Calculated properties

[r2SCAN meta-GGA] tetragonal Al-Ti compound Al3Ti (I4/mmm, tetragonal), free-standing (112) nanofilm (thickness 1.14 nm), D022 structure, 5 atomic layers, 300 K, current along [11-1] (remark: not checked against measurements; magnetic here, unlike the bulk, perhaps spuriously; functionals differ widely on its moments): Sharvin conductance per unit width = 6.27 G₀/nm, area-normalized ballistic conductance = 0.425 ×10¹⁵ S/m², ratio of ballistic conductance per cross-sectional area to that of the bulk = 0.825, bulk-normalized conductivity (CRTA, same τ as bulk) = 0.530, ratio of majority-spin to total ballistic conductance = 54 %
[PBEsol on rescaled r2SCAN geometries] orthorhombic nickel silicide NiSi (Pnma, orthorhombic), free-standing (010) nanofilm (thickness 0.83 nm), 5 atomic layers (remark: this method missed its lab check on elements' work functions): work function Φ = 4.88 eV
[ωB97M-V//ωB97X-D3(BJ)] dissociation of an isolated ZrBr4 molecule into ZrBr3 and Br⁻ upon capture of a free electron (remark: not checked against measurements): thermochemical threshold at 0 K = 0.83 eV
[LAK on r2SCAN geometries] a-InGaO (In:Ga = 1:1), O atom (bonded to 3 In and 1 Ga; to 2 In and 1 Ga without the defect; 2.51 Å from the defect) at an O vacancy holding two H (charge 0; as two H on metals; the missing O was bonded to 1 In and 2 Ga; nearest metals Ga at 1.9 Å, Ga at 2.0 Å, In at 2.2 Å, In at 3.2 Å and Ga at 3.2 Å) (remark: such values missed their lab check; a learned potential made the glass): ¹⁷O quadrupole coupling constant (C_Q) = 1.86 MHz
[r2SCAN meta-GGA] the midpoint of the slip by 1/6[11-2] on (111) in a random fcc Cu0.833Zn0.167 alloy, without segregation (remark: rough): expansion normal to the fault plane = 0.06 angstrom
[PBEsol with a finer k-mesh on r2SCAN+rVV10 geometries] a shorted capacitor of polar (Pca21) Hf0.5Zr0.5O2 (001) between Ir(111) electrodes, 8 cation planes thick, ordered alloy, fcc Ir strained to fit the film, abrupt single-domain model, polarization counted from cubic fluorite (remark: the same calculation in HSE06 missed its lab check; the electrode is strained by up to 6.7%): Φ_n (P pointing away from the interface) = 2.50 eV, E_C − E_F at the interface that the polarisation points towards = 2.60 eV, Φ_p (P pointing away from the interface) = 1.57 eV, hole Schottky barrier height with polarization pointing toward the interface = 1.47 eV
[optB86b-vdW on r2SCAN geometries] orthorhombic molybdenum nitride MoN (Pnma, orthorhombic), W_{i} migration, axes b < c < a (remark: not checked against measurements; the perfect host can distort, which makes this less sure): energy barrier for migration parallel to [010] = 2.45 eV, migration energy for three-dimensional diffusion = 2.62 eV, solution energy at the highest saddle point, relative to bulk W = 11.06 eV, energy of the true interstitial relative to the lowest-energy configuration, in which it occupies a host site = 0.29 eV, interstitial migration energy E_m along a path that never takes a substitutional site = 2.59 eV
[rev-vdW-DF2//r2SCAN+rVV10] a-Si3N4 slab terminated by NH2 (4.3 nm⁻²) and NH (4.3 nm⁻²), reaction N-H* + AlMe3 → N-AlMe2* + CH4 (AlMe3 = trimethylaluminium), 1.16 nm² cell (remark: not checked against measurements; its edge-sharing tetrahedra may be unusually reactive; one patch of a glass that a learned potential made; the slab has a lower form): adsorbed-product state energy with respect to the isolated reactants = -1.50 eV, E(separated products) − E(separated reactants) = -1.34 eV, reaction energy between isolated reactants and isolated products, surface annealed = -2.15 eV, E_des of the gaseous product = 0.15 eV
[PBEsol ΔSCF on r2SCAN+rVV10 geometries] Cl-covered Si(100)-p(2×1) with all dimers doubly occupied (one Cl per dimer Si), C atom (in C11H13Hf; bonded to H, 2 C and Hf; one of 10 alike) of reacted HfCp2Me2 (split into C11H13ClHf (with Cl from the slab, with no bond to the surface) and CH3 (on Si)), coverage 0.85 per nm² (remark: its lab check passed, but had no case like this; other products may be lower): C 1s binding energy (referenced to the vacuum level of the adsorbate-free surface, calibrated to one measured line) = 289.78 eV
[LAK on r2SCAN geometries] amorphous In-Ga-Zn-O (In:Ga:Zn = 2:1:1), O atom (bonded to 2 In and 1 Ga; 2.69 Å from the defect) at an O vacancy holding two H (charge +2; as one H on metal and a hydroxyl; the missing O was bonded to 2 In and 2 Zn; nearest metals Zn at 1.9 Å, In at 2.2 Å, In at 2.2 Å, Zn at 2.6 Å and Zn at 3.5 Å) (remark: such values missed their lab check; a learned potential made the glass): ¹⁷O quadrupole coupling constant (C_Q) = 4.58 MHz
[r2SCAN+rVV10] Zn-Sn co-doped wurtzite GaN with 4.17% Zn and 4.17% Sn on the cation sites, stress-free, one quasi-random Ga44Zn2Sn2N48 cell: Ga effective coordination number = 4.0, average length of bonds to Ga = 1.945 angstrom, Zn effective coordination number = 4.0, average length of bonds to Zn = 2.021 angstrom, Sn effective coordination number = 4.0, average length of bonds to Sn = 2.047 angstrom
[r2SCAN meta-GGA] amorphous In-Ga-Zn-O (In:Ga:Zn = 3:2:1), Ga atom (neighbours O at 1.79, 1.84, 1.87 and 1.87 Å; nearest metal Ga at 3.08 Å; 2.82 Å from the defect) at interstitial H (charge +1; as a hydroxyl; nearest metals Ga at 2.4 Å, In at 2.6 Å, Zn at 2.6 Å, Ga at 2.8 Å and In at 3.1 Å) (remark: such values missed their lab check; a learned potential made the glass; the sign means little, as η is near 1): ⁷¹Ga QCC (C_Q) = -14.0 MHz, electric field gradient asymmetry parameter = 0.93